Relaxed structures from a DFT study of amorphous Mo54N36O10; melt-quenched

They can include metastable forms, forms that only their symmetry keeps from distorting, and reference structures, such as a clean host or a free molecule. Many lattices were held, and may come from another functional. Learned potentials proposed many of the starting structures, and made any amorphous part.

A cell of the glass (76 Mo, 50 N and 14 O atoms), relaxed in PBEsol with its volume free:
140
Lattice="11.8098 0 0 0 11.8098 0 0 0 11.8098" pbc="T T T"
N 2.126 0.374 0.001
Mo 8.842 10.667 0.122
Mo 0.686 6.605 0.28
Mo 7.691 8.121 0.267
Mo 5.31 7.18 0.356
Mo 5.92 2.226 0.453
O 4.654 9.099 0.693
O 3.858 4.588 0.967
Mo 8.478 5.423 0.964
Mo 8.534 2.065 1.1
N 3.903 2.112 1.25
Mo 6.064 11.72 1.293
O 10.529 2.319 1.373
N 7.345 3.628 1.37
N 11.425 7.828 1.45
N 7.581 10.351 1.724
O 9.907 11.598 1.707
Mo 1.451 8.737 1.791
N 1.12 5.163 1.887
Mo 2.884 6.19 1.884
N 8.468 7.348 1.933
N 0.917 10.846 1.881
Mo 10.862 9.728 2.024
Mo 2.488 0.706 2.059
N 1.129 2.282 2.099
Mo 5.645 4.469 2.05
O 4.289 11.593 2.11
Mo 11.616 0.805 2.177
Mo 2.65 3.535 2.196
N 9.963 4.961 2.202
Mo 11.581 3.834 2.336
N 4.937 6.449 2.28
Mo 4.483 8.394 2.594
Mo 4.862 1.658 2.95
Mo 6.884 6.575 2.947
Mo 8.323 11.802 3.057
Mo 9.903 6.78 3.245
N 2.728 9.344 3.221
N 8.696 1.999 3.261
Mo 8.435 4.042 3.256
Mo 8.025 9.049 3.285
N 6.38 0.37 3.429
N 5.775 9.567 3.641
N 10.077 8.861 3.702
Mo 0.976 10.509 3.997
N 11.487 0.394 4.128
Mo 0.772 2.199 4.133
Mo 1.591 5.127 4.055
N 11.803 6.501 4.071
O 2.642 11.779 4.111
Mo 2.04 7.699 4.206
Mo 6.116 4.237 4.516
Mo 7.219 1.767 4.749
Mo 10.155 10.665 4.659
Mo 3.409 3.269 4.841
Mo 9.943 1.702 4.869
N 5.217 2.358 4.855
Mo 3.683 9.982 4.888
N 6.455 6.18 4.997
Mo 5.985 8.122 5.041
Mo 6.35 10.925 5.023
Mo 10.905 4.902 5.077
N 3.911 7.875 5.061
Mo 4.107 5.797 5.267
Mo 11.263 8.056 5.281
Mo 8.547 6.511 5.478
N 11.356 2.973 5.715
O 4.535 11.6 5.821
N 2.407 4.87 5.954
Mo 2.438 0.155 6.145
N 1.298 7.614 6.126
Mo 8.004 9.224 6.128
N 8.597 2.021 6.358
Mo 8.126 3.895 6.445
N 10.306 0.072 6.459
N 9.621 8.036 6.483
Mo 1.391 3.159 6.587
Mo 1.365 9.603 6.608
O 3.228 2.099 6.669
N 9.583 5.235 6.694
Mo 8.272 0.134 6.794
Mo 5.306 2.831 6.847
Mo 6.027 5.675 7.104
Mo 3.543 8.083 7.074
Mo 0.84 5.901 7.214
N 6.674 10.426 7.216
Mo 10.341 9.99 7.27
Mo 0.295 0.2 7.507
Mo 10.868 3.898 7.569
Mo 3.368 5.155 7.768
Mo 4.588 11.002 7.808
N 6.771 3.841 7.914
Mo 6.325 8.378 7.895
N 5.381 1.089 7.959
N 7.512 6.749 8.006
N 0.351 2.257 8.235
N 11.375 7.094 8.273
N 0.355 9.926 8.269
N 2.379 0.308 8.401
N 2.493 6.895 8.379
Mo 9.343 7.468 8.469
N 4.527 9.035 8.619
N 7.812 0.522 8.755
Mo 3.685 1.838 8.833
Mo 7.904 10.297 8.999
Mo 1.192 8.186 9.231
N 9.677 9.274 9.191
Mo 1.461 3.747 9.291
Mo 5.352 4.342 9.318
O 9.934 4.36 9.284
Mo 4.334 7.086 9.472
Mo 8.076 3.74 9.602
Mo 11.305 5.725 9.697
Mo 11.02 10.713 9.771
Mo 5.987 0.694 9.883
Mo 1.062 1.04 9.893
N 3.529 3.574 9.964
Mo 7.058 6.385 9.95
N 2.219 9.636 10.121
O 6.361 2.73 10.237
Mo 3.31 11.343 10.243
Mo 8.978 0.828 10.3
O 10.92 0.841 10.341
Mo 5.51 9.551 10.407
N 8.669 7.428 10.547
N 1.238 5.3 10.591
N 5.285 5.712 10.797
N 7.416 9.731 10.911
O 0.939 2.705 11.009
O 8.988 2.675 11.033
N 7.952 4.916 11.015
Mo 3.147 5.415 11.038
Mo 10.473 8.113 11.063
Mo 2.874 2.224 11.346
N 5.067 11.33 11.266
O 10.493 6.07 11.592
Mo 2.91 8.437 11.589
Mo 1.106 10.519 11.598
N 7.411 0.779 11.689
N 10.789 10.063 11.697

A cell of the glass (76 Mo, 50 N and 14 O atoms), relaxed in PBEsol with its volume free:
140
Lattice="11.839 0 0 0 11.839 0 0 0 11.839" pbc="T T T"
Mo 7.384 10.7 0.002
O 11.36 5.084 0.114
Mo 5.065 3.296 0.242
O 9.382 10.365 0.315
N 5.302 10.613 0.286
N 0.412 7.96 0.36
Mo 5.582 8.484 0.377
N 8.634 5.107 0.532
O 6.012 5.163 0.516
N 2.217 5.595 0.546
N 1.759 1.53 0.651
Mo 1.474 11.172 0.678
Mo 11.534 1.74 0.829
N 7.666 0.787 0.85
Mo 2.314 8.279 0.931
Mo 4.222 6.003 1.021
Mo 2.366 3.527 1.064
Mo 7.537 6.734 1.073
Mo 5.656 0.698 1.336
N 7.429 8.911 1.271
N 9.599 7.273 1.619
N 10.105 0.762 1.884
Mo 4.106 10.419 1.907
N 5.768 2.786 2.003
Mo 11.486 4.012 2.017
N 5.619 7.245 2.022
Mo 9.434 9.278 1.954
Mo 8.636 4.249 2.289
Mo 11.528 7.935 2.343
O 0.179 5.987 2.358
N 11.351 10.034 2.382
Mo 8.287 0.198 2.603
Mo 2.662 1.09 2.582
Mo 2.196 5.766 2.621
Mo 11.826 0.093 2.947
N 4.43 0.289 2.922
N 0.088 2.217 2.996
Mo 4.019 7.907 3.034
Mo 4.182 3.759 3.088
Mo 1.567 9.873 3.144
Mo 6.807 8.687 3.164
Mo 9.846 2.141 3.363
Mo 6.298 6.079 3.546
Mo 9.221 6.636 3.507
N 8.571 10.152 3.48
Mo 6.789 2.377 3.622
N 10.135 4.395 3.605
N 7.405 4.369 3.786
O 3.505 9.69 3.812
N 1.776 11.718 4.048
Mo 1.473 3.193 4.123
N 3.302 2.316 4.196
Mo 11.625 5.71 4.33
N 7.357 0.631 4.43
N 7.7 7.383 4.445
Mo 10.591 9.854 4.352
Mo 5.545 11.517 4.434
O 1.686 6.417 4.566
N 5.154 4.86 4.684
Mo 3.668 6.153 4.905
Mo 1.05 8.282 5.145
N 6.465 9.726 5.097
N 10.136 1.86 5.29
Mo 8.218 10.845 5.407
Mo 2.993 0.806 5.613
N 0.409 4.219 5.622
Mo 4.39 9.039 5.608
N 6.076 2.562 5.655
Mo 4.168 3.4 5.74
Mo 7.055 4.297 5.701
Mo 0.544 11.399 5.729
N 1.035 1.719 5.759
Mo 10.14 3.87 5.797
N 10.079 5.971 5.775
Mo 8.25 1.734 6.02
Mo 6.697 7.797 6.108
Mo 10.607 7.846 6.119
N 9.374 9.353 6.05
N 4.339 11.125 6.055
N 4.893 7.067 6.2
N 2.623 8.701 6.545
O 3.119 4.881 6.709
O 7.26 5.975 6.825
Mo 5.3 1.02 6.872
Mo 11.067 1.313 6.934
N 7.266 0.177 7.003
Mo 1.614 3.31 6.996
N 8.399 3.557 7.003
N 1.96 11.184 7.146
Mo 11.749 5.541 7.163
Mo 6.259 10.214 7.163
N 3.437 2.121 7.322
N 0.386 7.479 7.36
Mo 10.349 10.444 7.406
Mo 3.429 7.098 7.492
Mo 9.075 5.471 7.575
Mo 0.961 9.365 7.644
N 7.135 8.553 7.941
Mo 3.618 10.093 7.918
Mo 8.66 0.12 8.499
Mo 2.362 0.792 8.462
N 0.598 1.97 8.498
O 5.958 2.009 8.61
Mo 9.037 2.814 8.702
Mo 11.273 3.64 8.822
N 4.78 6.825 8.938
O 2.389 3.786 8.979
Mo 10.82 7.499 9.012
N 11.292 9.549 8.961
Mo 4.164 2.812 9.179
O 11.789 5.599 9.235
O 2.245 6.315 9.321
Mo 5.501 8.636 9.292
Mo 5.268 0.205 9.365
N 9.306 6.177 9.406
N 2.357 9.125 9.413
Mo 8.061 7.798 9.558
N 3.371 11.516 9.708
Mo 11.26 0.939 9.875
N 7.161 11.547 9.922
N 5.078 4.253 10.16
Mo 10.039 10.32 10.338
O 9.396 0.43 10.406
Mo 1.503 2.588 10.415
Mo 8.133 4.998 10.431
Mo 3.359 7.539 10.42
Mo 5.823 6.113 10.499
Mo 3.076 4.851 10.633
N 9.7 8.311 10.645
N 8.543 2.986 10.651
O 6.905 9.051 10.697
Mo 0.808 9.293 10.663
Mo 7.336 1.434 10.907
Mo 0.877 6.376 10.892
Mo 3.627 10.048 11.001
N 0.066 11.193 11.044
N 5.341 1.469 11.241
Mo 10.429 3.398 11.238
Mo 3.345 1.039 11.291
Mo 9.917 6.525 11.52

A cell of the glass (76 Mo, 50 N and 14 O atoms), relaxed in PBEsol with its volume free:
140
Lattice="11.9074 0 0 0 11.9074 0 0 0 11.9074" pbc="T T T"
Mo 6.181 11.085 0.042
Mo 0.375 4.275 0.109
Mo 5.804 5.592 0.104
N 4.241 7.088 0.191
Mo 6.355 2.208 0.284
Mo 9.026 4.675 0.253
Mo 10.972 11.336 0.444
Mo 0.513 7.105 0.47
N 1.033 11.744 0.503
Mo 1.43 9.717 0.697
N 11.006 5.602 0.916
N 6.298 9.297 0.926
Mo 8.572 9.735 0.905
N 8.107 1.712 1.337
Mo 3.98 1.853 1.333
N 0.745 2.738 1.333
Mo 2.939 6.016 1.331
Mo 9.569 7.072 1.288
N 3.276 10.335 1.27
N 5.546 0.544 1.42
Mo 4.313 8.683 1.586
Mo 6.989 7.59 1.704
O 8.986 4.078 2.145
Mo 11.116 9.122 2.05
N 6.232 5.706 2.163
O 11.135 0.387 2.329
Mo 1.077 1.041 2.271
Mo 7.396 0.052 2.37
Mo 4.821 4.255 2.422
O 1.324 6.606 2.371
N 2.785 4.274 2.483
N 2.909 0.625 2.832
N 0.94 9.822 2.78
N 3.768 7.286 2.907
N 8.172 10.221 2.957
N 4.717 2.405 3.134
Mo 8.274 2.527 3.144
Mo 11.396 6.45 3.087
Mo 2.782 10.512 3.183
Mo 1.177 3.421 3.346
O 9.371 6.409 3.279
N 4.743 10.081 3.369
Mo 9.876 11.283 3.367
Mo 4.873 0.321 3.538
Mo 7.708 5.059 3.452
N 11.647 4.646 3.741
Mo 9.154 8.598 3.675
N 7.288 7.832 3.771
Mo 3.079 5.694 3.929
Mo 5.528 6.802 3.936
N 6.798 1.129 4.011
N 11.224 8.239 4.002
Mo 6.495 9.668 4.161
N 0.765 1.745 4.324
N 9.656 2.289 4.509
Mo 6.015 2.926 4.516
N 4.843 4.91 4.484
Mo 1.249 8.78 4.513
Mo 2.244 0.499 4.912
O 2.135 7.125 5.014
O 1.965 4.329 5.063
Mo 8.28 0.863 5.338
N 2.155 10.404 5.288
N 7.996 5.56 5.383
N 4.22 0.587 5.45
Mo 10.993 1.225 5.544
N 5.582 8.438 5.474
Mo 4.279 10.451 5.512
O 7.634 10.799 5.578
Mo 8.945 3.776 5.725
Mo 0.244 5.132 5.675
Mo 7.456 7.43 5.907
N 9.16 8.573 5.896
Mo 9.709 10.599 5.88
Mo 6.191 4.901 6.08
Mo 11.196 8.212 6.083
N 5.527 2.808 6.528
N 10.462 4.835 6.688
Mo 0.621 10.658 6.697
Mo 4.776 7.294 6.848
O 3.166 8.493 6.779
O 1.89 0.464 6.9
Mo 1.689 7.09 6.999
Mo 5.282 0.774 7.136
N 10.872 11.773 7.122
O 11.717 2.249 7.209
Mo 7.407 2.758 7.381
N 4.544 5.413 7.374
Mo 7.561 11.535 7.528
N 4.324 10.759 7.556
N 1.094 5.259 7.706
O 8.244 6.71 7.752
Mo 9.829 1.699 7.871
Mo 11.239 6.332 8.01
Mo 9.338 8.595 7.991
N 7.118 9.672 8.153
Mo 4.842 3.697 8.273
Mo 11.682 3.806 8.338
O 3.948 1.705 8.436
Mo 9.201 4.654 8.384
N 1.692 10.132 8.443
Mo 6.659 7.796 8.493
Mo 0.193 8.811 8.6
Mo 2.814 11.834 8.629
Mo 3.554 9.09 8.688
N 8.832 0.292 8.95
N 2.538 7.179 8.993
Mo 10.362 10.886 9.007
Mo 5.551 10.732 9.217
N 8.449 2.911 9.266
Mo 4.36 6.175 9.361
N 10.552 7.61 9.364
N 3.332 4.342 9.453
N 1.456 0.782 9.823
Mo 7.212 1.244 9.808
Mo 6.918 4.38 9.839
Mo 1.639 5.444 9.772
N 6.216 6.547 10.139
Mo 7.91 9.887 10.085
N 0.425 3.365 10.216
N 8.659 5.576 10.152
Mo 4.473 1.069 10.301
N 5.675 2.73 10.259
Mo 0.966 10.827 10.355
Mo 10.271 3.009 10.51
Mo 10.609 5.991 10.696
Mo 2.751 7.888 10.946
Mo 8.053 7.331 10.98
N 0.783 8.607 10.982
Mo 10.614 8.871 11
Mo 5.533 8.404 11.078
N 9.526 10.584 11.086
Mo 4.21 3.819 11.239
Mo 3.669 10.578 11.256
Mo 0.545 1.619 11.354
N 10.467 1.324 11.539
O 2.368 4.637 11.711
Mo 8.612 0.547 11.787
O 3.293 0.634 11.788
N 7.225 4.006 11.838
